Ta5S8 in C2/m, sheet, 1 layer; rev-vdW-DF2; work function 5.94 eV
(1 0 1) GaV₅Ge₂ surface in #140, 4.3 Å film; r²SCAN; work function 4.32 eV
(0 1 0) PtLaGeSi surface in #11, 13.0 Å film; PET-OMat-S (machine-learned potential); surface energy 1.06 J/m2
MoTaS₂Te₂ in #6, nanosheet, 1 layer; r²SCAN+rVV10 (remark: doubtful); work function 4.97 eV
Pt₅NiPd₂Fe₂ in #1; r²SCAN; density of states within about 0.4 eV of the Fermi level 0.725 states/eV per atom; spin polarisation near the Fermi level -38.42 %; largest spin moment on one atom 3.419 μB; energy of mixing from FePdNi3 and FePdPt3 in the P-1 structure -21.13 meV/atom
RhLa₂CaS₂O₄ in #2; r²SCAN; volume 17.1 Å³/atom
Ru6Pt in R-3m, (11-20) surface, 4.0 Å film; r²SCAN (remark: doubtful); density of states within about 0.2 eV of the Fermi level 1.242 states/eV per atom
Au₁₆Fe₂Ti₉ in #12, far pair; LDA; density of states within about 0.4 eV of the Fermi level 0.487 states/eV per atom
Zn3TeS2 in Cmc21; Stillinger-Weber (force field); volume 22.7 Å³/atom
(112̄0) NiCo surface in #187, 3.7 Å film; BEEF-vdW; density of states within about 0.2 eV of the Fermi level 1.627 states/eV per atom; spin polarisation near the Fermi level -82.33 %; largest spin moment on one atom 1.914 μB
(0 1 0) CuIrSrO₅ surface in #15, 9.4 Å film; GGA-PBEsol (remark: doubtful); surface energy 1.11 J/m2
(0 0 1) NbTa₄C₄ surface in #87, 4.4 Å film; HSE (remark: doubtful: it includes the strain energy of another functional's geometry); surface energy 2.18 J/m2